Calculated properties

tetragonal In₅N₄P [I4̄m2] was studied in DFT-HSE06, where its calculated band gap equals 0.00 eV.
Within DFT-PBEsol, orthorhombic AuPd₆Fe₂ [Fmmm] (spins alternating (110) planes) is found to have a calculated band gap of 0.00 eV.
orthorhombic FeCaOTe [Cmcm] was studied in DFT-HSE06, where its calculated band gap equals 2.50 eV.
Within PBEsol+SOC, rhombohedral OsCaF₆ [R3̄m] is found to have a calculated band gap of 0.37 eV.